Computed values

NaNiIO6 (P312) was studied in r2SCAN meta-GGA, where its largest electro-optic tensor element rij equals 0.93 pm/V, its maximum n³r equals 13.3 pm/V and its largest electro-optic n³r normalised to the permittivity along the field equals 1.28 pm/V.

chalcopyrite ZnSiSb2 was studied in r2SCAN and r2SCAN+rVV10, where its largest electro-optic tensor element rij equals 4.17 pm/V, its maximum n³r equals 223 pm/V and its largest electro-optic n³r normalised to the permittivity along the field equals 14.9 pm/V.

clinobarylite (BaBe2Si2O7) was studied in r2SCAN meta-GGA, where its largest electro-optic tensor element rij equals 0.87 pm/V, its maximum n³r equals 4.34 pm/V and its largest electro-optic n³r normalised to the permittivity along the field equals 0.49 pm/V.

CsTi3O(PO4)(P2O7)2 (Cm) was studied in r2SCAN meta-GGA, where its largest electro-optic tensor element rij equals 4.96 pm/V, its maximum n³r equals 28.4 pm/V and its largest electro-optic n³r normalised to the permittivity along the field equals 2.88 pm/V.

Within r2SCAN and r2SCAN+rVV10, WMo3Se2S6 (P-6m2) is found to have a largest electro-optic tensor element rij of 0.02 pm/V, a maximum n³r of 1.06 pm/V and a largest electro-optic n³r normalised to the permittivity along the field of 0.07 pm/V.

the silver indium aluminum selenide AgIn4AlSe8 (P-42m) was studied in r2SCAN and r2SCAN+rVV10, where its largest electro-optic tensor element rij equals 5.58 pm/V, its maximum n³r equals 101 pm/V and its largest electro-optic n³r normalised to the permittivity along the field equals 9.42 pm/V.

Au2In2Se3S (C2) was studied in r2SCAN and r2SCAN+rVV10, where its largest electro-optic tensor element rij equals 8.25 pm/V, its maximum n³r equals 181 pm/V and its largest electro-optic n³r normalised to the permittivity along the field equals 12.5 pm/V.

the titanium ruthenium palladium antimonide Ti2RuPdSb2 (I-42d) was studied in r2SCAN meta-GGA, where its largest electro-optic tensor element rij equals 1.71 pm/V, its maximum n³r equals 144 pm/V and its largest electro-optic n³r normalised to the permittivity along the field equals 4.87 pm/V.

Mg3Te2Se (Cc) was studied in r2SCAN and r2SCAN+rVV10, where its largest electro-optic tensor element rij equals 0.99 pm/V, its maximum n³r equals 10.4 pm/V and its largest electro-optic n³r normalised to the permittivity along the field equals 1.46 pm/V.

Within r2SCAN meta-GGA, tetragonal lutetium pyrogermanate is found to have a largest electro-optic tensor element rij of 0.08 pm/V, a maximum n³r of 0.53 pm/V and a largest electro-optic n³r normalised to the permittivity along the field of 0.05 pm/V.

Within r2SCAN meta-GGA, the copper zinc zirconium sulfide Cu2ZnZrS4 (I-42m) is found to have a largest electro-optic tensor element rij of 3.94 pm/V, a maximum n³r of 92.2 pm/V and a largest electro-optic n³r normalised to the permittivity along the field of 8.17 pm/V.

Ge2SeS (Pmc21) was studied in r2SCAN and r2SCAN+rVV10, where its largest electro-optic tensor element rij equals 7.62 pm/V, its maximum n³r equals 305 pm/V and its largest electro-optic n³r normalised to the permittivity along the field equals 16.0 pm/V.

Within r2SCAN meta-GGA, CsPbF3 (R3c) is found to have a largest electro-optic tensor element rij of 9.41 pm/V, a maximum n³r of 43.6 pm/V and a largest electro-optic n³r normalised to the permittivity along the field of 3.20 pm/V.

silicon ditelluride (I-42d) was studied in r2SCAN and r2SCAN+rVV10, where its largest electro-optic tensor element rij equals 6.42 pm/V, its maximum n³r equals 149 pm/V and its largest electro-optic n³r normalised to the permittivity along the field equals 14.9 pm/V.

Cu2BeSiS4 (I-42m) was studied in r2SCAN meta-GGA, where its largest electro-optic tensor element rij equals 0.55 pm/V, its maximum n³r equals 8.80 pm/V and its largest electro-optic n³r normalised to the permittivity along the field equals 1.06 pm/V.

Within r2SCAN meta-GGA, SrSi7N10 (Pc) is found to have a largest electro-optic tensor element rij of 2.22 pm/V, a maximum n³r of 17.5 pm/V and a largest electro-optic n³r normalised to the permittivity along the field of 0.74 pm/V.

NSe2 (P1) was studied in r2SCAN and r2SCAN+rVV10, where its largest electro-optic tensor element rij equals 12.0 pm/V, its maximum n³r equals 188 pm/V and its largest electro-optic n³r normalised to the permittivity along the field equals 31.7 pm/V.

Ag2CdZn3Ga2S8 (P1) was studied in r2SCAN meta-GGA, where its largest electro-optic tensor element rij equals 2.76 pm/V, its maximum n³r equals 38.7 pm/V and its largest electro-optic n³r normalised to the permittivity along the field equals 4.31 pm/V.

Within r2SCAN meta-GGA, B2AsP (I-42d) is found to have a largest electro-optic tensor element rij of 0.50 pm/V, a maximum n³r of 13.8 pm/V and a largest electro-optic n³r normalised to the permittivity along the field of 1.50 pm/V.

Within r2SCAN meta-GGA, PtGeSe (Pca21) is found to have a largest electro-optic tensor element rij of 0.92 pm/V, a maximum n³r of 76.5 pm/V and a largest electro-optic n³r normalised to the permittivity along the field of 2.99 pm/V.

Within r2SCAN and r2SCAN+rVV10, W3MoSe2S6 (P-6m2) is found to have a largest electro-optic tensor element rij of 0.17 pm/V, a maximum n³r of 8.92 pm/V and a largest electro-optic n³r normalised to the permittivity along the field of 0.64 pm/V.

MgBeSi2P4 (I-4) was studied in r2SCAN meta-GGA, where its largest electro-optic tensor element rij equals 1.90 pm/V, its maximum n³r equals 45.5 pm/V and its largest electro-optic n³r normalised to the permittivity along the field equals 4.44 pm/V.

Within r2SCAN meta-GGA, IrTaO4 (I41md) is found to have a largest electro-optic tensor element rij of 2.76 pm/V, a maximum n³r of 60.8 pm/V and a largest electro-optic n³r normalised to the permittivity along the field of 3.25 pm/V.

the barium yttrium aluminum sulfide Ba2YAlS5 (Cmc21) was studied in r2SCAN and r2SCAN+rVV10, where its largest electro-optic tensor element rij equals 1.77 pm/V, its maximum n³r equals 18.5 pm/V and its largest electro-optic n³r normalised to the permittivity along the field equals 1.67 pm/V.